Computed values

formula; case; functional; remark; log10 of the site-normalized net reaction rate in s⁻¹ at 150 °C, with competing channels neglected; log10 of the site-normalized net reaction rate in s⁻¹ at 250 °C, with competing channels neglected; log10 of the site-normalized net reaction rate in s⁻¹ at 350 °C, with competing channels neglected
amorphous SiO2 with 4.1 OH per nm²; "reaction O-H* + Hf(MeCp)2Me(OMe) → O-Hf(MeCp)2Me* + MeOH (Hf(MeCp)2Me(OMe) = methoxo(methyl)bis(methylcyclopentadienyl)hafnium) at a full inhibitor layer of bis(dimethylamino)dimethylsilane (bound by SiMe2(NMe2)2 + H* → SiC4H12N* + C2H7N; 2.1 per nm²), 1.45 nm² cell, gas at 10 Pa"; transition-state theory on r²SCAN+rVV10; "not checked against measurements; one patch of a glass that a learned potential made; the slab has a lower form; with estimated vibrations"; -13.2; -11.8; -10.8